First-principles data

Within LDA, CdCaTe$_{2}$ in P4/mmm is found to have a density of states within about 0.2 eV of the Fermi level of 0.307 states/eV per atom, a mean Fermi velocity of 3.812 10⁵ m/s, a shear modulus (Hill average) of 22.97 GPa, a Young's modulus (Hill average) of 59.97 GPa, an elastic constant C11 of 83.25 GPa and an elastic constant C12 of 47.11 GPa.

Within HSE03, Ti2W2CN3 in Pmm2 is found to have a density of states within about 0.2 eV of the Fermi level of 0.189 states/eV per atom.

MgNiP in P$\bar{6}$m2 was studied in PBEsol, where its density of states within about 0.2 eV of the Fermi level equals 0.401 states/eV per atom, its mean Fermi velocity equals 7.029 10⁵ m/s, its shear modulus (Hill average) equals 47.27 GPa, its Young's modulus (Hill average) equals 123.5 GPa, its elastic constant C11 equals 257.3 GPa and its elastic constant C12 equals 124.0 GPa.

Pd$_{4}$Au in Immm (+1.5% biaxial strain in the (010) plane, other dimensions held) was studied in HSEsol, where its density of states within about 0.2 eV of the Fermi level equals 0.936 states/eV per atom, its energy relative to the unstrained cell equals 7.741 meV/atom and its mean in-plane stress, positive in tension equals 5.350 GPa.

Within r²SCAN+SOC, ordered Sn$_{0.5}$Ge$_{0.5}$P$_{0.5}$As$_{0.5}$ in R3m is found to have a density of states within about 0.2 eV of the Fermi level of 0.351 states/eV per atom and a mean Fermi velocity of 7.771 10⁵ m/s.

Within r²SCAN+SOC, TiNbGe$_{4}$ in F222 is found to have a density of states within about 0.2 eV of the Fermi level of 0.333 states/eV per atom.

Ba2PdPtGe6 in Amm2 was studied in PBEsol, where its density of states within about 0.2 eV of the Fermi level equals 0.343 states/eV per atom, its shear modulus (Hill average) equals 44.57 GPa, its Young's modulus (Hill average) equals 113.4 GPa, its Poisson's ratio (Hill average) equals 0.272, its longitudinal speed of sound in a polycrystal equals 4.231 km/s and its transverse speed of sound in a polycrystal equals 2.367 km/s.

CdLaSn in P6$_{3}$/mmc was studied in PBEsol+SOC, where its density of states within about 0.2 eV of the Fermi level equals 0.694 states/eV per atom.

Within LDA, Bi$_{3}$AlTe$_{6}$ in R3m is found to have a density of states within about 0.2 eV of the Fermi level of 0.039 states/eV per atom, a shear modulus (Hill average) of 16.37 GPa, a Young's modulus (Hill average) of 43.06 GPa, an elastic constant C11 of 67.34 GPa, an elastic constant C12 of 34.62 GPa and an elastic constant C13 of 26.80 GPa.

Within PBEsol, SnNiSb in F-43m is found to have a density of states within about 0.2 eV of the Fermi level of 0.625 states/eV per atom, a mean Fermi velocity of 6.632 10⁵ m/s, an elastic constant C11 of 152.1 GPa, an elastic constant C12 of 65.34 GPa, an elastic constant C44 of -6.49 GPa and a Drude plasma energy (mean over directions) of 6.263 eV.

Pt$_{7}$Ni$_{2}$ in P$\bar{3}$1m (at 5 GPa) was studied in PBEsol, where its density of states within about 0.2 eV of the Fermi level equals 1.566 states/eV per atom and its largest spin moment on one atom equals 0.848 μB.

V2Ru in P-3m1 was studied in MS2, where its density of states within about 0.2 eV of the Fermi level equals 0.512 states/eV per atom.

Within r²SCAN+rVV10, Pd$_{3}$In in Pm$\bar{3}$m is found to have a density of states within about 0.2 eV of the Fermi level of 0.753 states/eV per atom and a mean Fermi velocity of 3.727 10⁵ m/s.

Y$_{2}$Pt$_{2}$In in Immm was studied in r²SCAN+D3(BJ), where its density of states within about 0.2 eV of the Fermi level equals 0.517 states/eV per atom.

Pd$_{2}$AgAl in P4/mmm was studied in LDA, where its density of states within about 0.2 eV of the Fermi level equals 0.301 states/eV per atom and its mean Fermi velocity equals 8.698 10⁵ m/s.

Re$_{3}$Si$_{4}$ in I4/mmm (on the lattice of Mn3Si4) was studied in PBEsol, where its density of states within about 0.2 eV of the Fermi level equals 0.276 states/eV per atom.

V in Pm-3n was studied in LDA (VWN), where its density of states within about 0.2 eV of the Fermi level equals 1.437 states/eV per atom.

PdNiSi$_{2}$ in Pmm2 was studied in r²SCAN, where its density of states within about 0.2 eV of the Fermi level equals 0.269 states/eV per atom, its mean Fermi velocity equals 6.522 10⁵ m/s, its Drude plasma energy (mean over directions) equals 5.324 eV and its resistivity times mean free path, ρλ (mean over directions) equals 13.37 10⁻¹⁶ Ω m².

PbSi$_{5}$C$_{2}$ in Amm2 was studied in rSCAN, where its density of states within about 0.2 eV of the Fermi level equals 0.196 states/eV per atom.

Within LDA, CuPt-type GaAs$_{0.5}$Sb$_{0.5}$ is found to have a density of states within about 0.2 eV of the Fermi level of 0.025 states/eV per atom.

Ti$_{4}$AgAl$_{5}$ in P4/mmm (on the lattice of Ni4AgAl5) was studied in LDA (VWN), where its density of states within about 0.2 eV of the Fermi level equals 0.592 states/eV per atom.

Pb2GeSi in P3m1 (on the lattice of Sn2GeSi) was studied in LDA, where its density of states within about 0.2 eV of the Fermi level equals 0.224 states/eV per atom.

HfCuSn in P6$_{3}$mc (-2% uniaxial strain along [1-100]) was studied in HSE06, where its density of states within about 0.2 eV of the Fermi level equals 0.247 states/eV per atom, its energy relative to the unstrained cell equals 4.145 meV/atom and its uniaxial stress, positive in tension equals -3.579 GPa.

Within HISS, ordered In$_{0.5}$Al$_{0.5}$Y$_{2}$Zn in R$\bar{3}$m is found to have a density of states within about 0.2 eV of the Fermi level of 0.423 states/eV per atom.

Within PBEsol, CoRu$_{3}$Ni$_{4}$ in P4/mmm (on the lattice of CoPt3Ni4) is found to have a density of states within about 0.2 eV of the Fermi level of 1.588 states/eV per atom, a spin polarisation near the Fermi level of -26.36 % and a largest spin moment on one atom of 1.834 μB.

Within PBEsol, Pd$_{5}$ZnSe in P4/mmm is found to have a density of states within about 0.2 eV of the Fermi level of 0.255 states/eV per atom.

Ti$_{3}$N in Cmmm (on the lattice of Ti3O) was studied in HSE06, where its density of states within about 0.2 eV of the Fermi level equals 0.393 states/eV per atom and its mean Fermi velocity equals 4.217 10⁵ m/s.

WAlO$_{4}$ in Cmmm (+3.6% biaxial strain in the (010) plane, other dimensions held) was studied in mBEEF, where its density of states within about 0.2 eV of the Fermi level equals 0.187 states/eV per atom, its energy relative to the unstrained cell equals 48.38 meV/atom and its mean in-plane stress, positive in tension equals 20.45 GPa.

TiHf2B6 in P6/mmm was studied in mBEEF, where its density of states within about 0.2 eV of the Fermi level equals 0.096 states/eV per atom.

MnAu$_{2}$ in I4/mmm was studied in TPSS, where its density of states within about 0.2 eV of the Fermi level equals 0.326 states/eV per atom, its mean Fermi velocity equals 8.068 10⁵ m/s, its spin polarisation near the Fermi level equals -6.45 % and its largest spin moment on one atom equals 3.937 μB. Experiment gives it an ordered moment of 3 μB (CaC2 type, for Mn).

Within r²SCAN+rVV10, CuZnBi in Cmcm is found to have a density of states within about 0.2 eV of the Fermi level of 0.261 states/eV per atom.

LaYOs$_{2}$Ge$_{2}$Si$_{4}$ in Amm2 was studied in PBEsol, where its density of states within about 0.2 eV of the Fermi level equals 0.373 states/eV per atom, its shear modulus (Hill average) equals 59.48 GPa, its Young's modulus (Hill average) equals 154.5 GPa, its Poisson's ratio (Hill average) equals 0.298, its longitudinal speed of sound in a polycrystal equals 5.094 km/s and its transverse speed of sound in a polycrystal equals 2.730 km/s.